DFT results

According to N12, tetragonal Ba₈Mg₂InSn (space group I4/mmm, No. 139) has a computed band gap Eg of 0.00 eV.
At the LDA level, Li8ZnCdN4 (space group P2/m) (remark: doubtful: it includes the strain energy of another functional's geometry) shows a formation energy referenced to the R-3m phases of Li₄ZnN₂ and Li₄CdN₂ of 7.162 meV/atom.
At the r2SCAN+D3(BJ)+SOC level, the (11-20) surface of YPt2Al (space group R-3m) (6.5 Å film) shows an E_surf of 1.83 J m⁻².
At the PBEsol level, Fe4Co2SiGe (space group P-4m2) shows a computed band gap Eg of 0.00 eV.
At the r2SCAN level, cubic Ti₄Rh₄As₃P (space group P-43m, No. 215) shows a bulk modulus B0 of 174 GPa.
At the PBEsol level, the (100) surface of InAl2As2Sb (space group I-4m2) (4.2 Å film) shows an IP of 5.11 eV.
According to HSE06, a neutral O vacancy (site 1 of 3) in Sr2CuP2O8 (space group C2/m) (26-atom cell) (remark: not the ground state; doubtful) has a computed maximum bandgap in the neighbourhood of the Fermi energy of 2.353 eV.
According to HSE06, a hexagonal ZrNi₂Si(10-10) slab (space group P6₃/mmc, No. 194) (slab thickness = 3.4 Å) (remark: doubtful: it includes the strain energy of another functional's geometry) has an E_surf of 2.66 J m⁻².